DFT results

- one Sr atom on free-standing graphene with a single C vacancy whose 3 rim atoms are replaced by N: RPBE on r²SCAN+rVV10 geometries (remark: the same calculation in r2SCAN+rVV10 missed its lab check) binding energy at the most stable site, relative to the free atom (positive = bound) 3.77 eV, penetration transition-state energy vs. free atom 2.50 eV, energy of the lowest-energy site referenced to the adatom on the pristine sheet -3.41 eV, energy relative to an adatom on the pristine sheet at the transition state for passing through 2.86 eV
- tetragonal CuAl2 (copper dialuminide) (I4/mcm, No. 140), Ti_Al-C_i pair, θ phase structure, 96-site supercell, 4.62 Å apart, sharing 1 host neighbour, C beside 4 Al: PBEsol on rescaled r²SCAN geometries (remark: not checked against measurements; the interaction reaches far, so further shells and periodic images may matter) binding energy of the complex (positive if association is favoured) 0.144 eV
- Mn (single atom) / free-standing pristine 1L 1T-HfS2: r²SCAN+rVV10 (remark: this method missed its lab check; may not be converged) binding energy at the most stable site, relative to the free atom (positive = bound) 2.32 eV, penetration transition-state energy vs. free atom 0.71 eV, formation energy at the most stable site, referenced to bulk Mn 1.13 eV, energy at the through-sheet saddle point with respect to bulk manganese 4.17 eV
- free-standing 1H-WS2 monolayer with one top-face S monovacancy and a single Br atom on the sheet: HSE06-D3(BJ) on r²SCAN+rVV10 geometries (remark: barely checked against measurements) binding energy at the most stable site (relative to the free atom, positive if bound) 2.72 eV, energy relative to ½ Br2 (at its deepest site) -1.57 eV
- cubic Al (aluminum) (Fm-3m, No. 225), F_Al–F_Al pair (both F atoms off-center), 108-site supercell, 2.27 Å apart, on lattice sites 3.99 Å apart, sharing 2 host neighbours, each F beside 3 Al: PBEsol on rescaled r²SCAN geometries (remark: the same calculation in r2SCAN missed its lab check on indium's pairs in Cu and Ag; takes r2SCAN's k-mesh correction, which is too large for this functional; may include binding to the vacancy beside F; the interaction reaches far, so further shells and periodic images may matter) binding energy of the complex (positive if association is favoured) 0.399 eV
- Pd single atom + V_Se(top) in free-standing 1H-MoSe2 monolayer: rev-vdW-DF2 on r²SCAN+rVV10 geometries (remark: the same calculation in r2SCAN+rVV10 missed its lab check) binding energy at the most stable site, relative to the free atom (positive = bound) 4.24 eV, penetration transition-state energy vs. free atom 0.41 eV, energy of the lowest-energy site referenced to the adatom on the pristine sheet -2.07 eV, energy relative to an adatom on the pristine sheet at the transition state for passing through 2.59 eV
- Bi (single atom) / free-standing pristine 1L 1T-TiS2: rev-vdW-DF2 on r²SCAN+rVV10 geometries (remark: the same calculation in r2SCAN+rVV10 missed its lab check) binding energy at the most stable site, relative to the free atom (positive = bound) 1.75 eV, penetration transition-state energy vs. free atom 1.79 eV
- single Cr adatom on a free-standing pristine InSe monolayer: HSE06+rVV10 on r²SCAN+rVV10 geometries (remark: the same calculation in r2SCAN+rVV10 missed its lab check) binding energy at the most stable site, relative to the free atom (positive = bound) 1.42 eV
- single Mn atom on suspended pristine graphene, 6% biaxial tension applied: RPBE on r²SCAN+rVV10 geometries (remark: the same calculation in r2SCAN+rVV10 missed its lab check) binding energy at the most stable site, relative to the free atom (positive = bound) 0.20 eV, penetration transition-state energy vs. free atom 2.84 eV
- cubic Mo (molybdenum) (Im-3m, No. 229), interstitial O paired with F sitting off-centre in the Mo vacancy, 108-site supercell, 2.23 Å apart, sharing no host neighbours, F beside 3 Mo, O beside 5 Mo: r2SCAN meta-GGA (remark: not checked against measurements; may include binding to the vacancy beside F; the interaction reaches far, so further shells and periodic images may matter) binding energy of the complex (positive if association is favoured) 2.141 eV
- lone Na atom on a substrate-free pristine 1H-MoSe2 single layer: rev-vdW-DF2 on r²SCAN+rVV10 geometries (remark: the same calculation in r2SCAN+rVV10 missed its lab check) binding energy at the most stable site, relative to the free atom (positive = bound) 0.87 eV, penetration transition-state energy vs. free atom 4.76 eV
- Ga single atom + V_S(top) in free-standing 1H-WS2 monolayer: rev-vdW-DF2 on r²SCAN+rVV10 geometries (remark: the same calculation in r2SCAN+rVV10 missed its lab check) binding energy at the most stable site, relative to the free atom (positive = bound) 2.19 eV, penetration transition-state energy vs. free atom 3.67 eV, energy of the lowest-energy site referenced to the adatom on the pristine sheet -1.31 eV, energy relative to an adatom on the pristine sheet at the transition state for passing through 4.56 eV
- Li (single atom) / free-standing pristine 1L 1T-HfSe2: rev-vdW-DF2 on r²SCAN+rVV10 geometries (remark: the same calculation in r2SCAN+rVV10 missed its lab check) binding energy at the most stable site, relative to the free atom (positive = bound) 2.67 eV
- one Ir atom on free-standing monolayer 1H-MoSe2 with O in place of one Se of the upper face: r²SCAN+rVV10 (remark: this method missed its lab check) binding energy at the most stable site, relative to the free atom (positive = bound) 3.49 eV, penetration transition-state energy vs. free atom -1.89 eV, formation energy at the most stable site, referenced to bulk Ir 4.10 eV, energy at the through-sheet saddle point with respect to bulk iridium 5.69 eV, energy of the lowest-energy site referenced to the adatom on the pristine sheet -0.59 eV, energy relative to an adatom on the pristine sheet at the transition state for passing through 1.01 eV
- cubic Cu (copper) (Fm-3m, No. 225), Si_Cu-O_i pair, 108-site supercell, 1.65 Å apart, sharing no host neighbours, O beside 3 Cu: r2SCAN meta-GGA (remark: not checked against measurements) binding energy of the complex (positive if association is favoured) 0.468 eV
- one C atom on free-standing monolayer h-BN with a single B vacancy: r²SCAN+rVV10 (remark: barely checked against measurements) binding energy at the most stable site (relative to the free atom, positive if bound) 13.26 eV
- single Pb adatom on free-standing graphene with a divacancy whose reconstruction gives three five-membered and three seven-membered rings: RPBE on r²SCAN+rVV10 geometries (remark: the same calculation in r2SCAN+rVV10 missed its lab check) binding energy at the most stable site, relative to the free atom (positive = bound) 1.52 eV, penetration transition-state energy vs. free atom 7.22 eV, energy of the lowest-energy site referenced to the adatom on the pristine sheet -1.55 eV, energy relative to an adatom on the pristine sheet at the transition state for passing through 7.20 eV
- one Ni atom on free-standing monolayer h-BN with a single B vacancy, at 4% biaxial tension: rev-vdW-DF2 on r²SCAN+rVV10 geometries (remark: the same calculation in r2SCAN+rVV10 missed its lab check) binding energy at the most stable site, relative to the free atom (positive = bound) 8.25 eV, penetration transition-state energy vs. free atom -7.80 eV, energy of the lowest-energy site referenced to the adatom on the pristine sheet -6.86 eV, energy relative to an adatom on the pristine sheet at the transition state for passing through -6.41 eV
- one Nb atom on a free-standing h-BN monolayer with a four-atom vacancy (one N atom plus its three nearest neighbors removed): r²SCAN+rVV10 (remark: this method missed its lab check) binding energy at the most stable site, relative to the free atom (positive = bound) 12.88 eV, formation energy at the most stable site, referenced to bulk Nb -6.12 eV, energy of the lowest-energy site referenced to the adatom on the pristine sheet -11.95 eV
- one K atom on a free-standing 1H-WS2 monolayer with an S tetravacancy, two adjacent sites vacant in both the top and bottom faces: r²SCAN+rVV10 (remark: this method missed its lab check) binding energy at the most stable site, relative to the free atom (positive = bound) 3.03 eV, penetration transition-state energy vs. free atom 2.52 eV, formation energy at the most stable site, referenced to bulk K -2.11 eV, energy at the through-sheet saddle point with respect to bulk potassium 3.44 eV, energy of the lowest-energy site referenced to the adatom on the pristine sheet -1.55 eV, energy relative to an adatom on the pristine sheet at the transition state for passing through 4.00 eV
- In single atom + V_Se(top) in free-standing 1H-MoSe2 monolayer: RPBE on r²SCAN+rVV10 geometries (remark: the same calculation in r2SCAN+rVV10 missed its lab check) binding energy at the most stable site, relative to the free atom (positive = bound) 1.70 eV, penetration transition-state energy vs. free atom 3.97 eV, energy of the lowest-energy site referenced to the adatom on the pristine sheet -1.22 eV, energy relative to an adatom on the pristine sheet at the transition state for passing through 4.45 eV
- single K adatom on free-standing graphene with a divacancy whose reconstruction gives three five-membered and three seven-membered rings: rev-vdW-DF2 on r²SCAN+rVV10 geometries (remark: the same calculation in r2SCAN+rVV10 missed its lab check) binding energy at the most stable site, relative to the free atom (positive = bound) 2.37 eV, penetration transition-state energy vs. free atom 9.52 eV, energy of the lowest-energy site referenced to the adatom on the pristine sheet -1.12 eV, energy relative to an adatom on the pristine sheet at the transition state for passing through 10.76 eV
- single Ru atom on suspended pristine graphene, 4% biaxial tension applied: RPBE on r²SCAN+rVV10 geometries (remark: the same calculation in r2SCAN+rVV10 missed its lab check) binding energy at the most stable site, relative to the free atom (positive = bound) 1.43 eV, penetration transition-state energy vs. free atom 5.42 eV
- single Ir atom on suspended pristine graphene, 4% biaxial tension applied: rev-vdW-DF2 on r²SCAN+rVV10 geometries (remark: the same calculation in r2SCAN+rVV10 missed its lab check) binding energy at the most stable site, relative to the free atom (positive = bound) 1.83 eV, penetration transition-state energy vs. free atom 3.14 eV
- single Mo adatom on suspended graphene with a tetravacancy made by removing one C atom and its three neighbours, each of its 6 edge atoms terminated by one H: rev-vdW-DF2 on r²SCAN+rVV10 geometries (remark: the same calculation in r2SCAN+rVV10 missed its lab check; a lower state that displaces an atom of the sheet isn't counted) binding energy at the most stable site, relative to the free atom (positive = bound) 2.00 eV, energy of the lowest-energy site referenced to the adatom on the pristine sheet -1.65 eV
- single Sb atom on freestanding graphene with a divacancy whose 4 edge carbons each bind a single H: r²SCAN+rVV10 (remark: this method missed its lab check) binding energy at the most stable site, relative to the free atom (positive = bound) 0.15 eV, penetration transition-state energy vs. free atom 2.61 eV, formation energy at the most stable site, referenced to bulk Sb 2.64 eV, energy at the through-sheet saddle point with respect to bulk antimony 5.40 eV, energy of the lowest-energy site referenced to the adatom on the pristine sheet 0.02 eV, energy relative to an adatom on the pristine sheet at the transition state for passing through 2.78 eV
- one zinc atom on an unsupported 1T-PtSe2 monolayer with two selenium vacancies, one on each side, at the closest possible distance: r²SCAN+rVV10 (remark: this method missed its lab check) binding energy at the most stable site, relative to the free atom (positive = bound) 2.27 eV, penetration transition-state energy vs. free atom -1.59 eV, formation energy at the most stable site, referenced to bulk Zn -0.58 eV, energy at the through-sheet saddle point with respect to bulk zinc 0.10 eV, energy of the lowest-energy site referenced to the adatom on the pristine sheet -1.98 eV, energy relative to an adatom on the pristine sheet at the transition state for passing through -1.30 eV
- one Mo atom on free-standing monolayer 1H-MoS2 with Nb in place of one Mo: rev-vdW-DF2 on r²SCAN+rVV10 geometries (remark: the same calculation in r2SCAN+rVV10 missed its lab check; a lower state that displaces an atom of the sheet isn't counted) binding energy at the most stable site, relative to the free atom (positive = bound) 3.05 eV, energy of the lowest-energy site referenced to the adatom on the pristine sheet -1.34 eV
- one Co atom on free-standing monolayer 1H-WSe2 with one W vacancy: HSE06+rVV10 on r²SCAN+rVV10 geometries (remark: the same calculation in r2SCAN+rVV10 missed its lab check) binding energy at the most stable site, relative to the free atom (positive = bound) 6.47 eV, energy of the lowest-energy site referenced to the adatom on the pristine sheet -5.68 eV
- one Cr atom on free-standing pristine monolayer 1H-MoSe2: r²SCAN+rVV10 (remark: this method missed its lab check) binding energy at the most stable site, relative to the free atom (positive = bound) 1.15 eV, penetration transition-state energy vs. free atom 0.71 eV, formation energy at the most stable site, referenced to bulk Cr 2.59 eV, energy at the through-sheet saddle point with respect to bulk chromium 4.46 eV
- Hf single atom + V_S(top) in free-standing 1H-NbS2 monolayer: rev-vdW-DF2 (remark: the same calculation in r2SCAN+rVV10 missed its lab check; a site away from the opening is lower) binding energy at the most stable site, relative to the free atom (positive = bound) 6.97 eV, formation energy at the most stable site, referenced to bulk Hf -0.49 eV, energy of the lowest-energy site referenced to the adatom on the pristine sheet 0.76 eV
- one Re atom on free-standing graphene with a single C vacancy: RPBE on r²SCAN+rVV10 geometries (remark: the same calculation in r2SCAN+rVV10 missed its lab check; a second code binds it more weakly) binding energy at the most stable site, relative to the free atom (positive = bound) 7.39 eV, penetration transition-state energy vs. free atom -3.57 eV